DFT results

GGA-PBEsol predicts that hexagonal lanthanum(III) oxide (remark: doubtful) has a m_e* of 1.28 m_e.
r²SCAN predicts that HfZrO4 (I41/a) (+1% uniaxial strain along [001]) has a m_e* of 0.93 m_e.
GGA-PBE predicts that monoclinic MgZn3Cd2O6 (Cm) has a m_e* of 0.13 m_e.
GGA-PBE gives NaAsSSe (R3m) a m_e* of 0.18 m_e.
GGA-PBEsol predicts that orthorhombic Ca2BiNbO6 (Amm2) (remark: doubtful) has a m_e* of 1.06 m_e.
GGA-PBEsol predicts that CdMg3S3Se (P3m1) has a m_e* of 0.21 m_e.
GGA-PBE gives tetragonal ordered In0.5Al0.5P (P-4m2) (uniaxial strain ε = -1% along [001]) a m_e* of 0.17 m_e.
GGA-PBEsol gives monoclinic Ge2Bi2SeTe4 (Cm) (+1% biaxial strain parallel to (001)) (remark: doubtful: the gap is so narrow that the bands may be inverted) a m_e* of 0.19 m_e.
GGA-PBE gives hexagonal GaTaC2 (P6_3mc) a m_e* of 0.57 m_e.
LDA gives InGaAl2Sb4 (Cm) a m_e* of 0.03 m_e.
r²SCAN gives monoclinic Y3Sc2BN6 (Cm) a m_e* of 0.48 m_e.
GGA-PBEsol predicts that rhombohedral ordered Sc0.625Al0.375N (R-3m) has a m_e* of 0.32 m_e.
LDA predicts that rhombohedral MgBi2TiO6 (R3) (+1.6% biaxial strain parallel to (0001)) has a m_e* of 0.90 m_e.
PBE+D3(BJ) predicts that orthorhombic ordered W0.25Mo0.75S2 (Pmm2) (remark: doubtful) has a m_e* of 0.70 m_e.
r²SCAN predicts that beta-beryllium monoxide has a m_e* of 0.58 m_e.
r2SCAN+D3(BJ) predicts that cubic GeBr4 (tetrabromogermane) (P-43m) (+4.5% biaxial strain parallel to (001)) (remark: doubtful) has a m_e* of 0.66 m_e.
GGA-PBE predicts that monoclinic SnSi2C3 (Cm) has a m_e* of 0.32 m_e.
r²SCAN predicts that hexagonal ordered ScIn0.5Al0.5O3 (P-6m2) has a m_e* of 0.60 m_e.
GGA-PBE predicts that tetragonal BaAl2ZrO6 (P4/mmm) (using the BaAl2TiO6 cell parameters) has a m_e* of 0.62 m_e.
GGA-PBEsol predicts that monoclinic MgSiO3 (magnesium metasilicate) (C2/m) (-1% biaxial strain parallel to (001)) has a m_e* of 0.39 m_e.
GGA-PBEsol predicts that an atomically thin sheet of WTe2 (tungsten(IV) telluride) (-3% uniaxial strain along the shortest lattice vector) has a m_e* of 0.43 m_e.
PBE+D3 predicts that gamma-gallium monoselenide (R3m) (+1% biaxial strain parallel to (0001)) has a m_e* of 0.09 m_e. Experiment gives unstrained GaSe (hexagonal, P63/mmc) an electron mass of 0.5 m_e (in the basal plane).
GGA-PBE predicts that cubic ordered Sn0.25Si0.75C (P-43m) ([111] axis strained by +1.6%, remaining dimensions unchanged) has a m_e* of 0.54 m_e.
GGA-PBE predicts that an atomically thin sheet of Bi2Te2Se has a m_e* of 0.10 m_e.
GLLB-SC gives monoclinic ordered In0.5Al0.5BN2 (Pm) a m_e* of 0.39 m_e.
LDA predicts that tetragonal ordered Ge0.5Si0.5C (P-4m2) (-0.75% biaxial strain parallel to (001)) has a m_e* of 0.31 m_e.
r²SCAN predicts that monoclinic ordered Sc0.5Al0.5N (Cm) has a m_e* of 1.02 m_e.
LDA predicts that trigonal Mg2GeO4 (magnesium orthogermanate) (P-3m1) has a m_e* of 0.36 m_e.
GGA-PBEsol gives SrHfO3 (R3m) (on the lattice of SrTiO3) a m_e* of 0.45 m_e.
LDA gives Li5PS4Cl2 (Amm2) (+0.75% uniaxial strain along [010]) a m_e* of 1.18 m_e.
LDA (VWN) predicts that trigonal MgCdZnO3 (P3m1) (-2% biaxial strain parallel to (0001)) has a m_e* of 0.21 m_e.
RPBE predicts that rhombohedral perovskite potassium metaniobate (uniaxial strain ε = -0.5% along [11-20]) has a m_e* of 0.76 m_e.